Computed values

bare a-HfO2 modified by 2:1 Br-for-O replacement (0.8/nm²), recoil ejection of Br from the surface, 6.696 eV primary knock-on atom Br, 0.40 Å deeper than the outermost atom, 2 Br–Hf bonds to the slab, directed along the normal toward vacuum, 1.19 nm² cell, 0 K, one simulation
functional: r2SCAN molecular dynamics
remark: the fragment may still share charge with the slab where its flight was stopped; a learned potential made the glass
outward normal displacement of Br at t = 14.34 fs: 0.57 Å
outward normal displacement of Br at t = 26.45 fs: 1.01 Å
outward normal displacement of Br at t = 42.26 fs: 1.55 Å
outward normal displacement of Br at t = 59.65 fs: 2.08 Å
outward normal displacement of Br at t = 77.65 fs: 2.57 Å
outward normal displacement of Br at t = 95.65 fs: 3.02 Å